Q: What does GGA-PBEsol give for the (110) InGa2As3 surface (#36) (8.0 Å thick)?
A: The average nearest-neighbor distance is 2.454 Å, the slab thickness between the outermost nuclei is 7.431 Å and the shortest interatomic distance d_min is 2.390 Å.

Task: estimate the PBEsol+U result for Cu2IBr (#115) (remark: doubtful: it includes the strain energy of another functional's geometry).
Answer: energy relative to the composition-weighted average of CuI and CuBr in their F-43m forms 8.581 meV atom⁻¹

Q: What does GGA-PBE give for a neutral Se interstitial in Hf3Se5Te (P3m1) (36-atom cell)?
A: The near-Fermi-level density of states (DOS, window half-width ≈ 0.4 eV) is 0.233 states/eV per atom.

Q: What does GGA-PBE give for the neutral Ti vacancy in ZrTiN2 (#123) (32-atom cell, chemical potentials of the pure elements)?
A: The formation enthalpy is 2.54 eV.